DFT results

compound; symmetry; case; method; electron affinity [eV]
Na2Tl3Br5; C2/m; (100) surface, 12.7 Å film; HSE06; 2.64
Cl6 Cs1 Li1 Te1; P312, No. 149; (112̄0)-oriented surface, 9.9 Å film; HSE06; 4.61
Gd1 Na1 Se2; R3̄m, No. 166; (112̄0)-oriented surface, 8.3 Å film; HSEsol; 2.72
Cd1 Ga1 Sb1 Se1; R3m, No. 160; (112̄0)-oriented surface, 19.4 Å film; PBEsol; 4.23
ordered In₀.₂₅Al₀.₇₅N; R3m, No. 160; (112̄0)-oriented surface, 8.0 Å film; r²SCAN; 3.73
cadmium diarsenide (CdAs₂); P4₁2₁2, No. 92; (001)-oriented surface, 15.4 Å film; HSE06; 3.14
Lu1 S2 Tl1; R3̄m, No. 166; (112̄0)-oriented surface, 7.7 Å film; HSE06; 2.87
RbCaCO3F; P-6m2; (11-20) surface, 7.7 Å film; r2SCAN+D3(BJ)-ATM; 1.28
Ac2 At2 Sn1; -; 2D sheet; r²SCAN; 3.86
In1 S2 Sc1; -; (112̄0)-oriented film, about 7 Å thick (on the ordered crystal's own axes), with Se for the outermost S; PBEsol; 3.75
S1 Se1 Sn1; -; 2D sheet; LDA; 5.42
ordered In₀.₅Al₀.₅Se; P1̄, No. 2; (100)-oriented surface, 4.9 Å film; HSE06; 3.44
As1 F5 O1 Rb2; I4mm, No. 107; (100)-oriented surface, 5.9 Å film; N12; 2.38
ordered Mg₀.₅Zn₀.₅Te; Pna2₁, No. 33; (010)-oriented surface, 8.9 Å film; r²SCAN; 2.98
Ge2 Si3 Sn1; Cm, No. 8; (010)-oriented surface, 4.0 Å film, hydrogen-capped; vdW-DF2; 3.27
silver zinc phosphate (AgZnPO₄); I4̄, No. 82; (100)-oriented surface, 10.2 Å film; HSEsol; 4.30
Br6 Ca1 Cs1 In1; P312, No. 149; (112̄0)-oriented surface, 14.4 Å film; r²SCAN; 4.13
Ag2 Ge1 Hg1 Te4; I4̄2m, No. 121; (100)-oriented surface, 6.3 Å film; PBEsol; 4.27
Ga2Al2NP3; P3m1; (11-20) surface, 5.5 Å film; r²SCAN; 4.20
In5AsSb4; I-4; (100) surface, 20.3 Å film; HISS+SOC; 3.56
Cd2 Mg1 Se3; P3̄m1, No. 164; (112̄0)-oriented surface, 7.9 Å film; N12-SX; 4.23
ZrSe2I2; -; sheet; r²SCAN; 4.44
Cu2SiSeTe2; Cmc21; (010) surface, 3.5 Å film; PBEsol; 3.80
Pb3 S2 Se4 Sn3; P3̄m1, No. 164; (101̄0)-oriented surface, 3.6 Å film; r2SCAN+rVV10; 3.83